Computed values

non-crystalline In–Ga–Zn oxide with [In]:[Ga]:[Zn] = 2:1:3, O atom (bonded to 1 In, 1 Ga and 2 Zn; 3.22 Å from the defect) at an O vacancy holding one H (charge -1; as H on metal; the missing O was bonded to 2 In, 1 Ga and 1 Zn; nearest metals In at 2.0 Å, In at 2.2 Å, Zn at 2.5 Å, Ga at 3.0 Å and Zn at 3.1 Å) by LAK on r2SCAN geometries (remark: such values missed their lab check; a learned potential made the glass; metals trap two of the electrons, and in HSE06 such forms are almost never as stable as charge +1) -> NQCC C_Q for ¹⁷O -3.15 MHz
a-GaZnO (Ga:Zn = 1:1), O atom (neighbours Ga at 1.93 Å (which has 4 O), Zn at 1.99 Å (4 O), Ga at 2.06 Å (3 O), Ga at 2.19 Å (5 O); 3.43 Å from the defect) at an O vacancy holding one H (charge 0; as H on metal; the missing O was bonded to 2 Ga and 1 Zn; nearest metals Ga at 1.8 Å, Ga at 1.8 Å, Ga at 3.5 Å, Zn at 3.6 Å and Zn at 3.6 Å) by r2SCAN meta-GGA (remark: a learned potential made the glass; this form is never the stable one in HSE06) -> local s spin magnetization inside the PAW sphere 0.012 electrons, p-orbital spin population in the atom's PAW sphere 0.072 electrons
4-layer stack of MoSi2N4 in AbBcBbA BcCaCcB CaAbAaC BcCaCcB stacking, sites lettered from the bottom, anions in capitals by DFT-LDA (remark: not checked against measurements) -> interlayer spacing between layers 1 and 2 from the bottom (nearest atomic planes) 2.999 Å, interlayer spacing between layers 2 and 3 from the bottom (nearest atomic planes) 2.996 Å, interlayer spacing between layers 3 and 4 from the bottom (nearest atomic planes) 2.998 Å
Ga vacancy near the SiO$_{2}$ interface on both polar faces of GaN, 3.3 Å into the GaN from interface 1, the Ga face, (0001), of GaN against SiO2, at a site bonded to 4 N by r2SCAN meta-GGA (remark: one site in one model; the defect moves or rebonds away from this site; a broken-symmetry spin state; the same calculation in HSE06 missed its lab check) -> effective correlation energy U for defect charge q = +2 -0.21 eV, effective correlation energy U for defect charge q = +1 -0.18 eV
ZrCp(NMe2)3 adsorbed on Ge(100)-(2×1), with one OH and one H on each dimer, and every OH on the same side of the row, coverage 0.78 per nm², reacted: ZrC11H25N3O (with H2O from the surface, on Ge) by HSE06-D3//r2SCAN+rVV10 (remark: not checked against measurements; other products may be lower) -> reactive adsorption energy relative to the gas-phase molecule (negative = exothermic) -2.23 eV
beta-Ga2O3 (C2/m), Os on Ga's site, charge +2, spin 3/2, on the Ga site with 6 O at a mean 2.00 Å, about Cs symmetry, nucleus: Ga with 4 O at 1.81 to 1.90 Å, 3.41 Å from the atom with the most spin, mean of 2 alike by r2SCAN on HSE06 geometries (remark: the isotropic part lacks core polarization; in a test radical the isotropic part was over 25% off the all-electron value) -> isotropic hyperfine parameter a(⁶⁹Ga) 14.7 MHz, axial hyperfine coupling constant b of ⁶⁹Ga (with A∥ = a + 2b) 1.63 MHz
AlCl3* → AlCl2* + Cl* on Al/Co-terminated CoAl(110) with 3.3 preadsorbed CH2CHCH2 per nm², 0.91 nm² of surface per periodic cell by harmonic transition-state theory on RPBE//rev-vdW-DF2 (remark: the barrier may be too high, as the path starts above the reactants' lowest state; the saddle has no imaginary mode on a rigid slab; the layer rearranges into a higher form than its reference, and a lower one may exist; may be too fast, as any rise to the separated fragments isn't counted) -> lg(k$_{fwd}$/s⁻¹) at 200 °C 5.2, lg(k$_{fwd}$/s⁻¹) at 300 °C 6.5, lg(k$_{fwd}$/s⁻¹) at 400 °C 7.4, log10 γ (reaction probability per gas-phase collision with the surface, no blocking by the layer, 300 °C) -5.6
rock salt Al0.75Sc0.25N with As on 2.08% of the anion sites, stress-free, one quasi-random Al36Sc12N47As cell by r2SCAN meta-GGA (remark: not checked against measurements) -> cell parameter a 4.208 Å
H-terminated Si(110) (one H per surface Si) after addition of 1.6 HF per nm², recoil ejection of H from the surface, kick along the outward normal to the H atom, which has 1 H-Si bond to the surface and lies 0.71 Å below the highest atom, 1.25 nm² cell at 0 K by HSE06 on r2SCAN geometries (remark: the same calculation in r2SCAN missed its lab check on differences between elements' cohesive energies) -> energy cost of removing a neutral hydrogen atom with all atomic positions fixed 3.86 eV
zinc-blende GaP (F-43m), Si on Ga's site next to Te on P's site, charge +1, spin 1/2, about C3v symmetry, nucleus: P with 4 Ga at 2.36 Å, 5.52 Å from the atom with the most spin, mean of 3 alike by DD-PBE0 on HSE06 geometries (remark: this charge is never the stable one) -> atomic spin population (Voronoi partitioning) 0.011 electrons
amorphous In-Zn oxide (In:Zn = 1:1), O atom (bonded to 4 In; 3.73 Å from the defect) at an O vacancy (charge +2; the missing O was bonded to 2 In and 2 Zn; nearest metals Zn at 2.1 Å, In at 2.3 Å, Zn at 2.5 Å, In at 3.0 Å and In at 3.6 Å) by r2SCAN meta-GGA (remark: such values missed their lab check; a learned potential made the glass; includes a lasting rearrangement of the glass) -> NQCC C_Q for ¹⁷O -2.54 MHz, EFG asymmetry parameter η 0.83
bare monoclinic HfO2(001), surface Hf atom (bonded to 5 O and H, and to C of the adsorbate; 0.8 Å below the adsorbate-free surface's top heavy atom) beside intact adsorbed GaMe3, coverage 0.95 per nm² by r2SCAN ΔSCF on r2SCAN+rVV10 geometries (remark: its lab check passed, but had no case like this; the surface is metastable, as it has a lower form; less sure for a transition metal in a compound) -> Hf 4f7/2 core-level shift with respect to the substrate line 0.03 eV, initial-state Hf 4f7/2 chemical shift referenced to the substrate signal 0.01 eV, final-state term of ΔE$_{B}$(Hf 4f7/2) relative to the substrate peak 0.02 eV
ferroelectric LiTaO3 (R3c), Mn on Ta's site by r2SCAN meta-GGA -> d$_{min}$(Mn–O), q = -3 2.05 Å, off-center distance of the Mn dopant, charge state -3 0.01 Å
pristine Ru(0001), band of the Ru-F stretch of F bonded to Ru and W (2 modes per cell) at the reacting site after the step WF4* → WF3* + F* (earlier: WF6 dissociates at its bond to F, then the fragment gives F to the face), 1.0 nm² cell by r2SCAN+rVV10 (remark: the product may have lower forms) -> average length of the stretching bonds 2.224 Å, Cartesian interatomic force constant along the bond 3.4 eV/Å², contribution of the assigned motion to the band 77 %
anatase TiO$_{2}$(001) hydroxylated to 4.7 terminal OH groups/nm², C atom (bonded to 3 H and Si; one of 2 alike) of intact adsorbed SiMe2(NMe2)2, coverage 0.78 per nm² by r2SCAN+rVV10 (remark: the real surface's full reconstruction is left out; at best metastable, as a reacted form is lower) -> C–H bond length 1.09 Å, C–Si bond length 1.85 Å, Δz above the uppermost heavy atom of the adsorbate-free surface 1.6 Å
bare Al(111), ordered monolayer of the carboxylic acid C5H10O2 (R-COOH → RCOO* + ½ H2, R = butyl), 4.15 molecules per nm², 2 per cell by rev-vdW-DF2 -> N$_{gauche}$ in the tails 0 per cell, mean number of surface anchoring bonds 2 per molecule, average O(molecule)–Al(surface) bond distance 1.93 Å
S-substitutional Pt in freestanding ML 1T-SnS$_{2}$ by r2SCAN+rVV10 + SOC (remark: one charge is never the lowest in HSE06 (negative U); such values missed their lab check) -> trap level E$_{t}$ − E$_{v}$ (+2/+1) 0.56 eV, trap depth E$_{c}$ − E$_{t}$ (+2/+1) 1.40 eV, vacuum-referenced (+2/+1) charge transition level -6.55 eV, trap level E$_{t}$ − E$_{v}$ (+1/0) 0.10 eV, donor ionization energy (+1/0) 1.85 eV, vacuum-referenced (+1/0) charge transition level -7.01 eV
the reaction Zr(CH3NCH2)(N(CH3)2)3* → Zr(N(CH3)2)3* + CH3NCH2* on Al-terminated D023-ZrAl3(110) by harmonic transition-state theory on optB88-vdW//rev-vdW-DF2 (remark: the same calculation in rev-vdW-DF2 missed its lab check on barriers) -> lg(k$_{fwd}$/s⁻¹) at 200 °C 2.8, lg(k$_{fwd}$/s⁻¹) at 300 °C 4.5, lg(k$_{fwd}$/s⁻¹) at 400 °C 5.7, log10(k$_{rev}$/s⁻¹) at 300 °C, per site at unit coverages 5.4
tetragonal SrTiO3 (I4/mcm), Cu on Ti's site, net spin 1 μB at charge 0 and 2 μB at charge -1, in a metastable form at charge 0 by DD-r2SCAN (remark: may be a broken-symmetry spin state; the carrier changes its orbital on the way; depends on the cell's size; may include a distortion of the host itself; from an extrapolated curve; such barriers missed their lab check, and real ones can be far lower) -> classical thermal barrier for electron capture from the 1D configuration-coordinate model, starting charge state 0 1.09 eV, classical hole capture barrier at charge -1 from the configuration coordinate diagram 0.08 eV
a bilayer of GaSe-type Ga2SSe (Se-Ga-Ga-S from the bottom) on GaS sliding from AbbA BaaB to AbbA CbbC stacking, sites lettered from the bottom, anions in capitals, strained to a common lattice by DFT-LDA (remark: not checked against measurements) -> peak interlayer shear stress (out of AbbA BaaB stacking) 290 MPa
SiH2(NEt2)2 adsorbed on 4H-SiC(0001), with one H on each top Si atom, coverage 0.64 per nm², intact by ωB97M-V//r2SCAN+rVV10 (remark: not checked against measurements) -> ΔE$_{ads}$ (negative means binding) -0.64 eV
ZrO$_{2}$($\bar{1}$11) (monoclinic, hydroxylated, bridging OH at 4.5 nm⁻²), O atom (in C9H17N2O3Zr; bonded to C and O, and to Zr of the surface) of the adsorbed product of the step O-Zr(C5H5)(NMe2)2* + O3 → O-Zr(C5H5)(NMe2)(NMeCH2-OOOH)* (earlier: ZrCp(NMe2)3 binds at O-H and loses NMe2 as HNMe2), coverage 0.75 per nm² by r2SCAN ΔSCF on r2SCAN+rVV10 geometries (remark: its lab check passed, but had no case like this; the product may have lower forms; less sure, as electrons probably drifted into a level that the hole pulls down) -> BE(O 1s) relative to E$_{vac}$ of the surface prior to adsorption (single-line experimental calibration) 537.98 eV, O 1s core-level shift with respect to the substrate line 3.32 eV, final-state term of ΔE$_{B}$(O 1s) relative to the substrate peak 0.27 eV
loss of one H atom from adsorbed CH$_{3}$CH$_{2}$OH to the Mo(110) surface, leaving CH$_{3}$CHOH* and H*, at an oxygen precoverage of 10.7 atoms per nm², 1.12 nm² cell by harmonic transition-state theory on RPBE//rev-vdW-DF2 (remark: the layer has a lower arrangement that the search missed) -> lg(k$_{fwd}$/s⁻¹) at 200 °C -3.4, lg(k$_{fwd}$/s⁻¹) at 300 °C -0.7, lg(k$_{fwd}$/s⁻¹) at 400 °C 1.2
OH/NH-terminated β-Si$_{3}$N$_{4}$(0001) (6.0 OH nm⁻², 6.0 NH nm⁻²), band of the O-H stretch of hydrogen-bonded OH bonded to Si (2 modes per cell) at the reacting site before the step O-H* + SiMe3(NMe2) → O-SiMe3* + HNMe2, 1.5 nm² cell by rev-vdW-DF2 -> average length of the stretching bonds 0.984 Å